Computed values

At the DFT-PBEsol level, Ga5P2As3 in R3m (-4.5% biaxial strain in the (0001) plane, other dimensions held) shows a mean electron mass of 0.34 m_e.